DFT results

MgSnTe2 (space group P3m1) was studied in PBEsol on HSE06 bands+SOC, where its electron mobility at 300 K (mean over directions) equals 66.00 cm²/(V s), its electron mobility at 300 K (in the basal plane) equals 95.58 cm²/(V s), its electron mobility at 300 K (along c) equals 6.853 cm²/(V s), its hole mobility at 300 K (mean over directions) equals 48.25 cm²/(V s), its hole mobility at 300 K (in the basal plane) equals 48.85 cm²/(V s) and its hole mobility at 300 K (along c) equals 47.05 cm²/(V s). Within DFT (PBEsol), VRe (space group Pm-3m) is found to have a phonon-limited resistivity at 300 K of 9.4 μΩ cm. Within DFT (r2SCAN), ordered KSn0.5Ge0.5Br3 (space group R3) (remark: doubtful: this method may have relaxed the cell to another structure than the given one) is found to have a mean electronic relative permittivity of 3.517. ordered In0.5Al0.5As0.75Sb0.25 (space group Amm2) was studied in DFT (r2SCAN), where its hole mass (harmonic mean over directions) equals 0.147 m_e.